First-principles data

## Sc₂PdS (#63)
DFT-r2SCAN results
formation energy: -1.48 eV per atom

## LiGeCl₃ (#160)
r2SCAN+rVV10 results
distance to the next valence band: 0.50 eV

## MnSn₃Te₄ (#65)
r2SCAN+rVV10 results
mean Bader charge (Mn): 0.99 e
mean Bader charge (Sn): 0.70 e
mean Bader charge (Te): -0.77 e

## LaMg3In2 (C2/m)
DFT-r2SCAN results
plasma frequency: 2.41 eV
rms Fermi velocity: 3.80 ×10⁵ m/s
resistivity times mean free path: 36.9 ×10⁻¹⁶ Ω m²
lowest plasma frequency: 1.75 eV
highest plasma frequency: 2.82 eV
resistivity times mean free path along best axis: 28.7 ×10⁻¹⁶ Ω m²

## SrAg₁₀In₂ (#69)
DFT-r2SCAN results
absorption of a small sphere in water (400 to 700 nm): 22 μm²/μm³
absorption of a small sphere in water (700 to 1350 nm): 2.3 μm²/μm³

## Mg2Ga (Pnma)
DFT-r2SCAN results
resistivity times mean free path along worst axis: 28.5 ×10⁻¹⁶ Ω m²

## Hf2Co17 (R-3m)
DFT-r2SCAN results
magnetisation: 1.42 T
spin polarisation at Fermi level: -50 %

## Rh₈Sn (#139)
DFT-r2SCAN results
volume: 14.4 Å³ per atom

## ZnIn₂Te₄ (#121)
r2SCAN+rVV10 results
distance to the next valence band: 0.00 eV

## HfZrPd₂Cu₂Ga₂ (#115)
DFT-r2SCAN results
states at the Fermi level per eV per atom of its element (Hf 5d): 0.64
states at the Fermi level per eV per atom of its element (Zr 4d): 0.71
states at the Fermi level per eV per atom of its element (Pd 4d): 0.16
states at the Fermi level per eV per atom of its element (Cu 3d): 0.13
states at the Fermi level per eV per atom of its element (Ga 4s): 0.015
states at the Fermi level per eV per atom of its element (Ga 4p): 0.24

## Li₃Y₃ZrO₈ (#21)
DFT-r2SCAN results
volume: 13.2 Å³ per atom

## Li₄FeW₃O₁₂ (#3)
r2SCAN+U shifted to the HSE06 gap results
refractive index at long wavelengths: 2.15
electronic permittivity: 4.62
refractive index at 589 nm: 2.27
birefringence at long wavelengths: 0.124
birefringence at 589 nm: 0.084
onset of direct absorption at 1 per μm: 2.23 eV

## Ba3Sr3Mo2N8 (P212121)
r2SCAN shifted to the HSE06 gap results
refractive index at long wavelengths: 2.33
electronic permittivity: 5.42
refractive index at 589 nm: 2.46
birefringence at long wavelengths: 0.035
birefringence at 589 nm: 0.042
Abbe number: 12

## Na₂AuAsI₆ (#146)
r2SCAN+rVV10 results
band centre from the valence band top (filled shells, I 5p): -1.89 eV

## CsCl-type GdCd (#221)
DFT-r2SCAN results
wavelength (dip in reflectance): 420 nm
reflectance (dip in reflectance): 41 %

## Au₄In₂Si (#11)
DFT-r2SCAN results
plasma frequency: 4.77 eV
rms Fermi velocity: 7.59 ×10⁵ m/s
resistivity times mean free path: 17.5 ×10⁻¹⁶ Ω m²
lowest plasma frequency: 4.64 eV
highest plasma frequency: 4.94 eV
resistivity times mean free path along best axis: 16.3 ×10⁻¹⁶ Ω m²

## CuAgAu (#12)
DFT-r2SCAN results
interband ε2 (0.5 eV): 81
interband ε2 (0.75 eV): 44
interband ε2 (1 eV): 19
interband ε2 (1.25 eV): 8.2
interband ε2 (1.5 eV): 4.2
interband ε2 (2 eV): 4.4

## IrPtGe₂ (#11)
DFT-r2SCAN results
interband ε2 (3 eV): 17
interband ε2 (5 eV): 12

## Zr₂RuZn (#123)
DFT-r2SCAN results
quadrupole coupling size (Ru): 17.5 MHz
highest NQR line (Ru): 5.24 MHz
field gradient Vzz (Zn): 2.25 ×10²¹ V/m²
field gradient's asymmetry (Zn): 0.00
quadrupole coupling size (Zn): 6.64 MHz
highest NQR line (Zn): 1.99 MHz

## Sr2Pt4Sn3Sb (P-4m2)
DFT-r2SCAN results
calculated band gap with spin-orbit coupling: 0.00 eV

## NaMo₂O₂(PO₄)(P₂O₇) (#14)
r2SCAN+U shifted to the HSE06 gap results
refractive index at long wavelengths: 1.81
electronic permittivity: 3.27
refractive index at 589 nm: 1.85
birefringence at long wavelengths: 0.085
birefringence at 589 nm: 0.094
Abbe number: 24

## MgGaAlTe4 (I-4)
r2SCAN+rVV10 results
bulk modulus: 32 GPa

## CaV₂O₄ (#70)
r2SCAN + SOC results
orbital moments (spins along b, V): -0.039 μB
orbital moments (spins along a, V): -0.040 μB

## HfCo₄In (#216)
DFT-r2SCAN results
site moments (Hf): -0.31 μB
site moments (Co): 1.82 μB

## Hf₆MnSi₂ (#189)
DFT-r2SCAN results
states at Fermi level with spin-orbit coupling: 0.60 per eV per atom
cohesive energy with spin-orbit coupling: 5.86 eV/atom

## Y₆AsS₅ (#12)
DFT-r2SCAN results
shear modulus: 51.3 GPa
Young's modulus: 130 GPa
Poisson ratio: 0.27
density: 4.90 g/cm³
hydrostatic bulk modulus: 95.6 GPa
universal anisotropy index: 1.8

## BaAu₄In₂ (#140)
DFT-r2SCAN results
states at the Fermi level: 0.44 per eV per atom

## Ba(SCN)₂ (#15)
DFT-r2SCAN results
hole mass (at 21° from a): 3.6 m_e
hole mass (along b): 7.5 m_e
hole mass (at 21° from the normal to the ab plane): 21 m_e

## NaFeCl₁₄ (#1)
r2SCAN+rVV10 results
energy above hull: 104 meV/atom
cohesive energy: 2.11 eV/atom
density: 2.32 g/cm³

## Ag3VCl2F6 (C2/m)
DFT-r2SCAN results
distance to the next valence band: 0.07 eV

## Co₂Mn₃Ti(PO₄)₆ (#1)
r2SCAN+U results
energy above hull: 34 meV/atom
density: 3.49 g/cm³

## CaZn₉In₂ (#166)
DFT-r2SCAN results
states at the Fermi level: 0.33 per eV per atom